compound	space group	case	theory	remark	p-orbital spin population in the atom's PAW sphere [electrons]
m-HfO$_2$	-	hafnium-site beryllium, charge -1, spin 1/2, about C1 symmetry, nucleus: O with 3 Hf at 2.11 to 2.24 Å and 1 O at 2.19 Å, with the most spin	HSE06	this charge is never the stable one	0.553
beta-Ga$_2$O$_3$	#12	zinc–iron defect pair ($\mathrm{Zn_{Ga}}$–$\mathrm{Fe_{Ga}}$), charge +2, spin 3, on the Ga site with 4 O at a mean 1.84 Å and the Ga site with 6 O at a mean 2.00 Å, about C1 symmetry, nucleus: O with 2 Ga at 1.90 to 2.03 Å and 1 Zn at 1.98 Å, 3.63 Å from the atom with the most spin	HSE06	the ground state is unsure	0.557
quartz-type GeO$_2$	-	germanium-site yttrium, charge 0, spin 1/2, about C1 symmetry, nucleus: O with 1 Ge at 1.70 Å and 1 Y at 2.08 Å, 2.87 Å from the atom with the most spin	HSE06	a lower, rearranged state exists	0.042
ordered Hf$_{0.5}$Zr$_{0.5}$O$_2$	#7	tungsten–silicon defect pair ($\mathrm{W_{Hf}}$–$\mathrm{Si_{Hf}}$), polar orthorhombic phase, Hf and Zr in alternate (001) planes, charge +1, spin 1/2, about C1 symmetry, nucleus: O with 1 W at 1.87 Å and 2 Zr at 2.09 to 2.16 Å, 1.87 Å from the atom with the most spin	HSE06	-	-0.006
bixbyite In$_2$O$_3$	#206	vacancy–nitrogen defect pair ($\mathrm{V_{In}}$–$\mathrm{N_{O}}$), charge +1, spin 1/2, on the In site with 6 O at a mean 2.19 Å, about C1 symmetry, nucleus: O with 1 N at 1.36 Å and 2 In at 2.30 to 2.33 Å, 1.36 Å from the atom with the most spin, mean of 2 alike	HSE06	this charge is never the stable one	0.083
corundum (Al$_2$O$_3$)	-	vacancy–zinc defect pair ($\mathrm{V_{O}}$–$\mathrm{Zn_{Al}}$), charge 0, spin 1/2, about C1 symmetry, nucleus: O with 4 Al at 1.85 to 2.01 Å, 4.01 Å from the atom with the most spin	HSE06	-	0.020
cubic BN	-	boron antisite on the nitrogen site, charge -1, spin 1/2, about C3v symmetry, nucleus: N with 4 B at 1.55 to 1.57 Å, 2.64 Å from the atom with the most spin, mean of 3 alike	HSE06	-	0.016
Mg1 O1	-	lithium–gallium defect pair ($\mathrm{Li_{Mg}}$–$\mathrm{Ga_{Mg}}$), charge +1, spin 1/2, about Cs symmetry, nucleus: O with 6 Mg at 2.08 to 2.15 Å, 2.92 Å from the atom with the most spin, mean of 2 alike	HSE06	HSE06, which gave the structure, may spread the hole too far	0.037
beta-Si$_3$N$_4$	#176	interstitial silver, charge -2, spin 1/2, about Cs symmetry, nucleus: N with 3 Si at 1.73 to 1.77 Å, 3.38 Å from the atom with the most spin, mean of 2 alike	HSE06	this charge is never the stable one	0.014
Al1 N1	-	aluminum-site platinum, charge -1, spin 1, about Cs symmetry, nucleus: N with 3 Al at 1.82 to 1.85 Å and 1 Pt at 2.17 Å, 2.17 Å from the atom with the most spin, mean of 2 alike	HSE06	-	0.109
anatase TiO2	I41/amd	Zn on Ti's site, charge -1, spin 1/2, about C2v symmetry, nucleus: O with 2 Ti at 2.07 Å and 1 Zn at 2.21 Å, with the most spin	HSE06	this charge is never the stable one	0.715
monoclinic ZrO$_2$	#14	titanium–calcium defect pair ($\mathrm{Ti_{Zr}}$–$\mathrm{Ca_{Zr}}$), charge -1, spin 1/2, about C1 symmetry, nucleus: O with 3 Zr at 2.06 to 2.15 Å, 2.74 Å from the atom with the most spin	HSE06	this charge is never the stable one	0.017
hafnon (HfSiO$_4$)	-	yttrium–phosphorus defect pair ($\mathrm{Y_{Hf}}$–$\mathrm{P_{Si}}$), charge -1, spin 1/2, about C1 symmetry, nucleus: O with 1 P at 1.68 Å and 2 Hf at 2.08 to 2.19 Å, 1.68 Å from the atom with the most spin	HSE06	this charge is never the stable one	0.122
A-type La$_2$O$_3$	-	zirconium–aluminum defect pair ($\mathrm{Zr_{La}}$–$\mathrm{Al_{La}}$), charge 0, spin 1/2, about Cs symmetry, nucleus: O with 1 Al at 1.78 Å, 1 Zr at 2.34 Å and 2 La at 2.51 Å, 2.34 Å from the atom with the most spin	HSE06	this charge is never the stable one	0.008
Ga1 N1	-	gallium-site mercury, charge 0, spin 1/2, about Cs symmetry, nucleus: N with 3 Ga at 1.90 to 1.92 Å and 1 Hg at 2.18 Å, 3.59 Å from the atom with the most spin, mean of 2 alike	HSE06	-	0.038
antiferrodistortive SrTiO$_3$	-	titanium-site vanadium, charge -1, spin 1, about C1 symmetry, nucleus: O with 1 Ti at 1.93 Å, 1 V at 1.96 Å and 4 Sr at 2.68 to 2.81 Å, 1.96 Å from the atom with the most spin	HSE06	some of the distortion may be the host's own	-0.007